Calculated properties

According to HSE06-D3(BJ)//r2SCAN+rVV10, the reaction In(OCH3)2* + F* + CH3OH(g) → In(OCH3)3* + HF(g) at a top In atom (originally bonded to 3 O and 3 F) on fluorinated (111) surface of cubic bixbyite In2O3, 3.4 F atoms/nm² (cell area 1.78 nm²) (remark: not checked against measurements) has a reaction energy for uptake of the ligand of 0.12 eV.
According to transition-state theory on r2SCAN+rVV10, the reaction N-H* + HfCl4 → N-HfCl3* + HCl at a full inhibitor layer of butanoic acid (bound by nPrCOOH + NH2* → C4H7O2* + NH3; 4.3 per nm²), less one molecule per cell, on a-Si3N4 with 4.3 NH2/nm² and 4.3 NH/nm² (lateral cell area 1.16 nm², under 10 Pa of gas) (remark: not checked against measurements; its edge-sharing tetrahedra may be unusually reactive; one patch of a glass that a learned potential made; the slab has a lower form; with estimated vibrations) has an Arrhenius parameter E_a for the rate constant from the adsorbed state at 250 °C of 1.63 eV, a log10 of the prefactor of the reaction from the adsorbed state in s⁻¹ at 250 °C of 13.1, a log10 of the forward rate constant from the adsorbed state (s⁻¹) at 250 °C of -2.6, a log10 of the reverse rate constant in s⁻¹ at 250 °C of 8.0 and a log10 of the reaction probability at 250 °C of -5.7.
At the detailed balance with unit sticking on r2SCAN+rVV10//rev-vdW-DF2 level, IrCp(CO)2 adsorbed on Ir(211) (remark: the same calculation in rev-vdW-DF2 missed its lab check on binding energies; a pose with a barely broken bond is lower; some starts fell apart, so it may be short-lived) shows a log10 of the desorption rate constant in s⁻¹ at 200 °C of -39.6, a log10 of the desorption rate constant in s⁻¹ at 300 °C of -29.3 and a log10 of the desorption rate constant in s⁻¹ at 400 °C of -22.2.
According to r2SCAN+rVV10, a T-phase (P42/nmc) ZrO2 (112) film with 12 layers of metal ions and vacuum on both sides (3.6 x 3.6 x 5.2 Å reference cell for hkl, uncovered surfaces) (remark: not checked against measurements) has an average bond length d_avg in cation layer 1 from the surface (mean of both sides of the slab) of 2.090 Å, an average bond length d_avg in cation layer 2 from the surface (mean of both sides of the slab) of 2.116 Å, an average bond length d_avg in cation layer 3 from the surface (mean of both sides of the slab) of 2.167 Å, an average bond length d_avg in cation layer 4 from the surface (mean of both sides of the slab) of 2.141 Å, an average bond length d_avg in cation layer 5 from the surface (mean of both sides of the slab) of 2.163 Å and an average bond length d_avg in cation layer 6 from the surface (mean of both sides of the slab) of 2.155 Å.
At the LAK on r2SCAN geometries level, a Ga atom (bonded to 5 O; 2.44 Å from the defect) at an O vacancy (charge +2; the missing O was bonded to 3 Ga; nearest metals Ga at 1.9 Å, Ga at 1.9 Å, Ga at 2.4 Å, Zn at 2.7 Å and Zn at 3.1 Å) in amorphous In-Ga-Zn oxide (In:Ga:Zn = 1:3:2) (remark: such values missed their lab check; a learned potential made the glass) shows a ⁷¹Ga NMR quadrupolar coupling parameter C_Q of 20.5 MHz.
According to ωB97M-V//ωB97X-D3(BJ), the gas-phase dissociation GaBr3(OMe2)⁺ → GaBr2(OMe2) + Br⁺ (remark: not checked against measurements) has an E_diss at 0 K of 5.97 eV.
According to CCSD(T)//ωB97X-D3(BJ), the gas-phase ion-pair formation e⁻ + GaMe2(OH2) → GaMe2⁻ + H2O⁺ + e⁻ (remark: not checked against measurements) has a thermochemical threshold at 0 K of 11.79 eV.
At the DFT-r2SCAN level, vacancy-compensated Gd-doped Hf0.5Zr0.5O2 in the antipolar Pbca structure, 6.25% Gd on cation sites, 1.56% V_O on O sites (lattice-matched to the polar phase's (111) plane under -2% biaxial strain, own minimum-energy orientation, cation disorder from a single Hf15Zr15Gd2O63 SQS) (remark: not checked against measurements) shows an energy relative to the polar orthorhombic Pca2_1 film of -8.4 meV per formula unit.
According to PBEsol on HSE06 geometries, a vacancy of Ga next to interstitial F in wurtzite GaN (P63mc) (charge -1, spin 1/2, about C1 symmetry, nucleus: Ga with 4 N at 1.94 to 1.95 Å, 4.69 Å from the atom with the most spin) (remark: rough, as it's sensitive to the k-mesh; the isotropic part lacks core polarization) has an A_iso(⁶⁹Ga) of 12.2 MHz and an anisotropic part (A∥ − a_iso)/2 of the ⁶⁹Ga hyperfine interaction of 1.98 MHz.
According to r2SCAN+rVV10, polar orthorhombic (Pca21) Hf0.5Zr0.5O2 with Al on 6.25% of the cation sites and compensating vacancies on 1.56% of the O sites ((111) film at -1% biaxial strain, one quasi-random Hf15Zr15Al2O63 cell) has an effective coordination of Al atoms of 4.9, an average bond distance of Al to its bonded neighbors of 1.889 Å, an effective coordination of Hf atoms of 6.6, an average bond distance of Hf to its bonded neighbors of 2.120 Å, an effective coordination of Zr atoms of 6.5 and an average bond distance of Zr to its bonded neighbors of 2.130 Å.
According to PBE0-D3(BJ)/SMD//B3LYP-D4, H3PO4 attack on an InCl2(H2O)-AsH2 cluster representing InAs with In–As bond rupture in aqueous medium (plus 3 explicit H2O, etchant conc. 1 M, route beginning with attachment of the incoming group to the metal) (remark: this method missed its lab check; the metal has fewer neighbors than in many solids, so may react far more easily than its film; the metal may hold too few waters; ωB97M-V's barriers on metals are below measured ones) has a largest free energy barrier at 25 °C measured from the reactants or any preceding minimum of 57.7 kJ/mol and a log10 k (Eyring, per bond, k in s⁻¹, 25 °C, 1 M etchant) of 2.7.
At the rev-vdW-DF2 level, an ordered monolayer of the phosphonic acid C10H6F17O3P (R-PO(OH)2 → RPO3* + H2, R = 1H,1H,2H,2H-perfluorodecyl) on bare Cu(111) (2.6 molecules per nm², 1 per cell) (remark: this kind of calculation missed its lab check; such tilts were far too large) shows a tail-group tilt (from surface normal) of 49 deg.
According to rev-vdW-DF2, an antiparallel PtSe2-on-ZrS2 bilayer along the AbC AcB → AbC BaC sliding path (stacking order: bottom → top, anions: uppercase, in-plane lattices: strained to match) (remark: not checked against measurements) has a lattice const. of 3.686 Å, a change in the vacuum-to-vacuum electric potential difference, top minus bottom of -110.0 mV and a 2D ferroelectric polarization (half the magnitude of the out-of-plane dipole change per area on switching) of 0.487 pC/m.
According to DFT (LDA), 1L-GeSe in the SnS-type phase (at +4% strain along the zigzag axis with the other axis held, in a form with no polar shift, on the polar form's lattice) (remark: not checked against measurements) has an energy difference ΔE relative to the polar phase of 32.89 meV per 4-atom cell.
According to r2SCAN+rVV10, a T-phase (P42/nmc) HfO2 (112) film with 8 layers of metal ions and vacuum on both sides (Miller indices refer to a 3.6 × 3.6 × 5.2 Å cell, 2 O per 36 Å² cell on each surface replaced by 2 F each) (remark: not checked against measurements; it may have no barrier to the lower form; only metastable) has a mean QTAIM charge of the cations in cation plane 1 from the surface with the higher vacuum level of 2.70 e, a mean QTAIM charge of the cations in cation plane 2 from the surface with the higher vacuum level of 2.68 e, a mean QTAIM charge of the cations in cation plane 3 from the surface with the higher vacuum level of 2.66 e, a mean QTAIM charge of the cations in cation plane 4 from the surface with the higher vacuum level of 2.66 e, a mean QTAIM charge of the cations in cation plane 5 from the surface with the higher vacuum level of 2.67 e and a mean QTAIM charge of the cations in cation plane 6 from the surface with the higher vacuum level of 2.66 e.
At the unimolecular rate theory on CCSD(T)//PBE0-D3(BJ) level, gaseous TaF5 (10 Pa in 100 Pa of N2) (remark: the same calculation in ωB97M-V missed its lab check on main-group rates; faster routes may be missing) shows a log10 of the upper limit to the total single-step unimolecular decomposition rate in s⁻¹ at 100 °C of -66.4, a log10 of the upper limit to the total single-step unimolecular decomposition rate in s⁻¹ at 200 °C of -46.9, a log10 of the upper limit to the total single-step unimolecular decomposition rate in s⁻¹ at 300 °C of -35.4 and a log10 of the upper limit to the total single-step unimolecular decomposition rate in s⁻¹ at 400 °C of -27.5.